{"compound": "an O vacancy near the interface of amorphous HfO2 on amorphous In3GaZn2O8", "system": "0.8 Å into the amorphous HfO2 from interface 1, total charge +2, reaction: H in the O vacancy + H on a nearby anion → the vacancy + H2", "method": "hybrid DFT (HSE06)", "remark": "one path at one site in one model; may include a change elsewhere in the stack; the reactants have a lower arrangement; not checked against measurements", "energy barrier from the initial state to the transition state [eV]": 0.12, "total-energy change from initial to final state [eV]": -0.83}
{"compound": "regular arsenic-arsenic bond near the interface of Al2O3 with the arsenic-terminated (001) face of In0.5Ga0.5As", "system": "1.2 Å into the In0.5Ga0.5As from interface 2, the lower As-terminated (001) face of In0.5Ga0.5As against Al2O3, total charge 0, reaction: As-As + H2 → As-H + H-As", "method": "r2SCAN+rVV10", "remark": "one path at one site in one model; a higher saddle may be missing; more than one step, with one saddle converged; not checked against measurements", "energy barrier from the initial state to the transition state [eV]": 0.88, "reverse activation energy [eV]": 0.94}
{"compound": "vacant O site near the boundary between non-crystalline SiO2 and non-crystalline InGaZnO4", "system": "6.3 Å into the amorphous InGaZnO4 from interface 2, total charge +2, reaction: H in the O vacancy + H on a nearby anion → the vacancy + H2", "method": "HISS", "remark": "one path at one site in one model; the reactants have a lower arrangement; not checked against measurements", "energy barrier from the initial state to the transition state [eV]": 0.72}
{"compound": "Ga dangling bond back-bonded to three N atoms near the interface of SiO2 on the polar faces of GaN", "system": "0.7 Å into the GaN from interface 1, the Ga face, (0001), of GaN against SiO2, total charge 0, reaction: Ga-H + HF → Ga-F + H2", "method": "DFT (r2SCAN)", "remark": "one path at one site in one model; the H2 is bound to the site; an end point may not be fully relaxed; more than one step, with one saddle converged; not checked against measurements", "energy barrier from the initial state to the transition state [eV]": 0.29}